DFT results

BiTeI in P3m1
functional: rev-vdW-DF2
density: 6.70 g/cm³
E_hull (compound itself excluded from the hull): -29 meV atom⁻¹
measured: density = 6.91 g/cm³

ScFeOs2Al2 in P-3m1
functional: r2SCAN meta-GGA
density: 10.30 g/cm³
E_hull (compound itself excluded from the hull): 144 meV atom⁻¹
cohesive energy (E_coh): 5.71 eV atom⁻¹
total DOS at the Fermi energy: 0.28 per eV per atom

YAgO2 in I41/amd
functional: r2SCAN meta-GGA
density: 5.91 g/cm³
cohesive energy (E_coh): 5.55 eV atom⁻¹

Hf3GeO8 in I-42m
functional: r2SCAN meta-GGA
density: 9.50 g/cm³
E_hull (compound itself excluded from the hull): 18 meV atom⁻¹
cohesive energy (E_coh): 7.10 eV atom⁻¹

Ag15MgSiP15N32 in P1
functional: r2SCANh
density: 6.12 g/cm³
E_hull (compound itself excluded from the hull): 137 meV atom⁻¹

NaCa2NiCl3 in P4/mmm
functional: r2SCAN+rVV10
density: 2.61 g/cm³
E_hull (compound itself excluded from the hull): 339 meV atom⁻¹
cohesive energy (E_coh): 3.56 eV atom⁻¹

LiWO3 in P21/c
functional: r2SCAN+rVV10
density: 7.65 g/cm³
E_hull (compound itself excluded from the hull): 46 meV atom⁻¹
cohesive energy (E_coh): 6.02 eV atom⁻¹

brannerite-type CuV2O6 in C2/m
functional: r2SCAN+U+rVV10
density: 4.54 g/cm³
E_hull (compound itself excluded from the hull): -16 meV atom⁻¹

Cs6CdCl8 in Fm-3m
functional: r2SCAN+rVV10
density: 3.18 g/cm³
E_hull (compound itself excluded from the hull): 64 meV atom⁻¹
cohesive energy (E_coh): 3.22 eV atom⁻¹

Sc4GeAs2Te4 in P2/m
functional: r2SCAN+rVV10
density: 5.34 g/cm³
E_hull (compound itself excluded from the hull): 75 meV atom⁻¹
cohesive energy (E_coh): 4.57 eV atom⁻¹
total DOS at the Fermi energy: 0.09 per eV per atom

Tb2Co2I in P63/mmc
functional: r2SCAN meta-GGA
density: 7.99 g/cm³
E_hull (compound itself excluded from the hull): -47 meV atom⁻¹
total DOS at the Fermi energy: 0.44 per eV per atom

Sr2Si3O8 in P21/c
functional: r2SCAN meta-GGA
density: 3.50 g/cm³
E_hull (compound itself excluded from the hull): 19 meV atom⁻¹
cohesive energy (E_coh): 6.30 eV atom⁻¹

Li3Sc4O5 in P-3m1
functional: r2SCAN+rVV10
density: 3.11 g/cm³
E_hull (compound itself excluded from the hull): 97 meV atom⁻¹
cohesive energy (E_coh): 5.64 eV atom⁻¹
total DOS at the Fermi energy: 0.29 per eV per atom

Y2Zr5O13 in P-1
functional: r2SCAN meta-GGA
density: 5.78 g/cm³
E_hull (compound itself excluded from the hull): 16 meV atom⁻¹
cohesive energy (E_coh): 7.47 eV atom⁻¹

TlScTe2 in R-3m
functional: r2SCAN+rVV10
density: 6.73 g/cm³
cohesive energy (E_coh): 3.97 eV atom⁻¹

SrTi2O5 in Cmcm
functional: r2SCAN meta-GGA
density: 3.94 g/cm³
E_hull (compound itself excluded from the hull): 145 meV atom⁻¹
cohesive energy (E_coh): 6.42 eV atom⁻¹